First-principles data

Formula	Space group	Functional	Result
Ba$_{3}$Rh$_{4}$Ge$_{16}$	I4/mmm	DFT-r2SCAN	absorptive part of the interband relative permittivity at 0.5 eV 74; absorptive part of the interband relative permittivity at 0.75 eV 47; absorptive part of the interband relative permittivity at 1 eV 33; absorptive part of the interband relative permittivity at 1.25 eV 23; absorptive part of the interband relative permittivity at 1.5 eV 19; absorptive part of the interband relative permittivity at 2 eV 22
Bi$_{2}$AsSe	R$\bar{3}$m	r2SCAN+rVV10	absorptive part of the interband relative permittivity at 3 eV 7.2; absorptive part of the interband relative permittivity at 5 eV 1.6
YScRhIr	F-43m	DFT-r2SCAN	absorptive part of the interband relative permittivity at 3 eV 6.9; absorptive part of the interband relative permittivity at 5 eV 10
Y$_{6}$Rh$_{2}$Ga	Immm	DFT-r2SCAN	absorptive part of the interband relative permittivity at 3 eV 11; absorptive part of the interband relative permittivity at 5 eV 6.1
LaPdGa$_{11}$	C2/m	DFT-r2SCAN	absorptive part of the interband relative permittivity at 0.5 eV 160; absorptive part of the interband relative permittivity at 0.75 eV 123; absorptive part of the interband relative permittivity at 1 eV 86; absorptive part of the interband relative permittivity at 1.25 eV 67; absorptive part of the interband relative permittivity at 1.5 eV 54; absorptive part of the interband relative permittivity at 2 eV 31
Sc$_{3}$Nb	I4/mmm	DFT-r2SCAN	absorptive part of the interband relative permittivity at 0.5 eV 69; absorptive part of the interband relative permittivity at 0.75 eV 68; absorptive part of the interband relative permittivity at 1 eV 51; absorptive part of the interband relative permittivity at 1.25 eV 39; absorptive part of the interband relative permittivity at 1.5 eV 29; absorptive part of the interband relative permittivity at 2 eV 17
LuAu$_{2}$	I4/mmm	DFT-r2SCAN	absorptive part of the interband relative permittivity at 3 eV 8.8; absorptive part of the interband relative permittivity at 5 eV 8.1
Pd$_{8}$AgTe$_{2}$	C2/m	DFT-r2SCAN	absorptive part of the interband relative permittivity at 0.5 eV 95; absorptive part of the interband relative permittivity at 0.75 eV 54; absorptive part of the interband relative permittivity at 1 eV 39; absorptive part of the interband relative permittivity at 1.25 eV 34; absorptive part of the interband relative permittivity at 1.5 eV 27; absorptive part of the interband relative permittivity at 2 eV 20
La$_{5}$P$_{4}$S	I4/mmm	r2SCAN+rVV10	absorptive part of the interband relative permittivity at 0.5 eV 5.6; absorptive part of the interband relative permittivity at 0.75 eV 1.9; absorptive part of the interband relative permittivity at 1 eV 0.88; absorptive part of the interband relative permittivity at 1.25 eV 1.4; absorptive part of the interband relative permittivity at 1.5 eV 3.6; absorptive part of the interband relative permittivity at 2 eV 7.0
CsSnI$_{4}$	Cmcm	r2SCAN+rVV10	absorptive part of the interband relative permittivity at 0.5 eV 0.69; absorptive part of the interband relative permittivity at 0.75 eV 2.3; absorptive part of the interband relative permittivity at 1 eV 3.9; absorptive part of the interband relative permittivity at 1.25 eV 3.3; absorptive part of the interband relative permittivity at 1.5 eV 1.8; absorptive part of the interband relative permittivity at 2 eV 1.5
SrCu$_{2}$Si	R$\bar{3}$m	DFT-r2SCAN	absorptive part of the interband relative permittivity at 3 eV 7.7; absorptive part of the interband relative permittivity at 5 eV 5.0
Ca3Cu4Ga2	C2/m	DFT-r2SCAN	absorptive part of the interband relative permittivity at 3 eV 6.0; absorptive part of the interband relative permittivity at 5 eV 4.3
YRuRh$_{2}$B	P4/mmm	DFT-r2SCAN	absorptive part of the interband relative permittivity at 3 eV 20; absorptive part of the interband relative permittivity at 5 eV 12
Pd7SbP2	I4/mmm	DFT-r2SCAN	absorptive part of the interband relative permittivity at 0.5 eV 47; absorptive part of the interband relative permittivity at 0.75 eV 68; absorptive part of the interband relative permittivity at 1 eV 43; absorptive part of the interband relative permittivity at 1.25 eV 21; absorptive part of the interband relative permittivity at 1.5 eV 18; absorptive part of the interband relative permittivity at 2 eV 14
Sc$_{6}$GeTe$_{5}$	C2/m	DFT-r2SCAN	absorptive part of the interband relative permittivity at 3 eV 7.3; absorptive part of the interband relative permittivity at 5 eV 8.7
V$_{5}$W$_{7}$	C2/m	DFT-r2SCAN	absorptive part of the interband relative permittivity at 3 eV 21; absorptive part of the interband relative permittivity at 5 eV 20
TaMnFeCo	F$\bar{4}$3m	DFT-r2SCAN	absorptive part of the interband relative permittivity at 0.5 eV 36; absorptive part of the interband relative permittivity at 0.75 eV 30; absorptive part of the interband relative permittivity at 1 eV 18; absorptive part of the interband relative permittivity at 1.25 eV 29; absorptive part of the interband relative permittivity at 1.5 eV 31; absorptive part of the interband relative permittivity at 2 eV 26
VCuAl$_{2}$	P4/mmm	DFT-r2SCAN	absorptive part of the interband relative permittivity at 0.5 eV 27; absorptive part of the interband relative permittivity at 0.75 eV 46; absorptive part of the interband relative permittivity at 1 eV 30; absorptive part of the interband relative permittivity at 1.25 eV 19; absorptive part of the interband relative permittivity at 1.5 eV 17; absorptive part of the interband relative permittivity at 2 eV 18
La$_{3}$Ni$_{7}$Ga$_{2}$	R$\bar{3}$m	DFT-r2SCAN	absorptive part of the interband relative permittivity at 0.5 eV 73; absorptive part of the interband relative permittivity at 0.75 eV 62; absorptive part of the interband relative permittivity at 1 eV 45; absorptive part of the interband relative permittivity at 1.25 eV 38; absorptive part of the interband relative permittivity at 1.5 eV 35; absorptive part of the interband relative permittivity at 2 eV 21
ZnIn$_{9}$Bi$_{2}$	P4/mmm	DFT-r2SCAN	absorptive part of the interband relative permittivity at 0.5 eV 170; absorptive part of the interband relative permittivity at 0.75 eV 118; absorptive part of the interband relative permittivity at 1 eV 73; absorptive part of the interband relative permittivity at 1.25 eV 61; absorptive part of the interband relative permittivity at 1.5 eV 42; absorptive part of the interband relative permittivity at 2 eV 21
MgZn$_{2}$Sb$_{2}$	P$\bar{3}$m1	DFT-r2SCAN	absorptive part of the interband relative permittivity at 3 eV 35; absorptive part of the interband relative permittivity at 5 eV 8.0
TaCo$_{5}$	Cmmm	DFT-r2SCAN	absorptive part of the interband relative permittivity at 0.5 eV 48; absorptive part of the interband relative permittivity at 0.75 eV 39; absorptive part of the interband relative permittivity at 1 eV 46; absorptive part of the interband relative permittivity at 1.25 eV 40; absorptive part of the interband relative permittivity at 1.5 eV 37; absorptive part of the interband relative permittivity at 2 eV 33
BaCu$_{2}$GaSn	P4/nmm	DFT-r2SCAN	absorptive part of the interband relative permittivity at 0.5 eV 44; absorptive part of the interband relative permittivity at 0.75 eV 48; absorptive part of the interband relative permittivity at 1 eV 34; absorptive part of the interband relative permittivity at 1.25 eV 33; absorptive part of the interband relative permittivity at 1.5 eV 29; absorptive part of the interband relative permittivity at 2 eV 15
Au$_{2}$GaGe	R3m	DFT-r2SCAN	absorptive part of the interband relative permittivity at 0.5 eV 77; absorptive part of the interband relative permittivity at 0.75 eV 66; absorptive part of the interband relative permittivity at 1 eV 57; absorptive part of the interband relative permittivity at 1.25 eV 59; absorptive part of the interband relative permittivity at 1.5 eV 43; absorptive part of the interband relative permittivity at 2 eV 18